Calculations on the band of the skeletal bend at CH bonded to two C and Hf (mixed with the bend of CH bonded to two C and Hf; skeletal bend at Hf bonded to 11 C and O; the higher in wavenumber of 2 such; 4 modes per cell) at the reacting site after the step O-H* + HfCp2Me2 → O-Hf(C5H5)2Me* + CH4 on α-cristobalite SiO₂(101) slab bearing 4.9 single silanols (≡Si-OH) per square nanometer of surface (in-plane cell area of 1.6 nm²) with PBEsol (remark: not checked against measurements; the product may have lower forms) yield an infrared intensity I⊥ (per cell, field perpendicular to the surface plane) of 1.9 km/mol.